Compound; Space group; System; Functional; Remark; Result
tetragonal Pt₅V₄Ti; No. 123; (110)-oriented surface, 5.7 Å thick layer; r2SCAN+D3(BJ); -; "density of states within about 0.2 eV of the Fermi energy 1.102 states/eV per atom; spin polarization near EF 25.96 %; maximum site-projected spin moment 2.302 μB"
cubic AlZnAuSc; No. 216; (110)-oriented surface, 6.8 Å thick layer; optB88-vdW; -; density of states within about 0.2 eV of the Fermi energy 0.609 states/eV per atom
tetragonal Cu₈Se; No. 139; (100)-oriented surface, 3.9 Å thick layer; optPBE-vdW; doubtful; density of states within about 0.2 eV of the Fermi energy 0.340 states/eV per atom
hexagonal Al₃Ir; No. 194; (0001)-oriented surface, 15.5 Å thick layer; r2SCAN+rVV10; -; density of states within about 0.2 eV of the Fermi energy 0.420 states/eV per atom
monoclinic YLa₂Mg; No. 12; (100)-oriented surface, 5.2 Å thick layer; HSE06 hybrid DFT; -; density of states within about 0.2 eV of the Fermi energy 1.112 states/eV per atom
tetragonal Pd₅Fe₄; No. 139; -; GAM; -; "density of states within about 0.2 eV of the Fermi energy 0.983 states/eV per atom; spin polarization near EF -71.63 %; maximum site-projected spin moment 3.086 μB"
NiCuS4; C2/c; sheet, 2 layers; rVV10; doubtful: the average over energy may be far from the value at the Fermi level itself, and can even change the other way; density of states within about 0.2 eV of the Fermi energy 0.632 states/eV per atom
orthorhombic Cr₃V; No. 63; -; optPBE-vdW; -; density of states within about 0.2 eV of the Fermi energy 0.583 states/eV per atom
NiYMg₂; -; (001)-oriented film, ~12 Å thick, indexed on the ordered crystal's axes, outermost Mg replaced by Zn; DFT (PBEsol); -; density of states within about 0.2 eV of the Fermi energy 0.578 states/eV per atom
tetragonal PdTa; No. 123; -; HSE06 hybrid DFT; -; "density of states within about 0.2 eV of the Fermi energy 0.601 states/eV per atom; average vF 6.273 10⁵ m/s"
tetragonal ZnAuFe; No. 129; (110)-oriented surface, 8.3 Å thick layer; DFT (PBEsol); -; "density of states within about 0.2 eV of the Fermi energy 0.682 states/eV per atom; spin polarization near EF -31.45 %; maximum site-projected spin moment 2.389 μB"
tetragonal AgCaSr; No. 107; (100)-oriented surface, 9.5 Å thick layer; EV93; -; density of states within about 0.2 eV of the Fermi energy 0.851 states/eV per atom
hexagonal VNb₂TaN₄; No. 187; -; HSE06 hybrid DFT; -; density of states within about 0.2 eV of the Fermi energy 0.034 states/eV per atom
GaInPd₂Ca; -; (100)-oriented film, ~9 Å thick, indexed on the ordered crystal's axes, outermost Ga replaced by Al; DFT (PBEsol); -; density of states within about 0.2 eV of the Fermi energy 0.506 states/eV per atom
tetragonal PtRhW; No. 107; (100)-oriented surface, 5.5 Å thick layer; DFT (PBEsol); -; density of states within about 0.2 eV of the Fermi energy 1.198 states/eV per atom
orthorhombic Au₂Sr₂Sb; No. 71; -; r2SCAN+SOC; -; density of states within about 0.2 eV of the Fermi energy 0.419 states/eV per atom